compound & system & theory & rise of the Ge (at 144.48 fs) [Å] & rise of the Ge (at 177.44 fs) [Å] & rise of the Ge (at 224.69 fs) [Å] \\
\hline
bare Ge(100), with buckled dimers (p(2×2)) & recoil ejection of Ge from the surface, kick along the outward normal to the Ge atom, which has 3 Ge-Ge bonds to the surface and is outermost, 1.28 nm² cell at 0 K, one trajectory after a recoil of 6.674 eV & r2SCAN molecular dynamics & 3.57 & 4.01 & 4.55 \\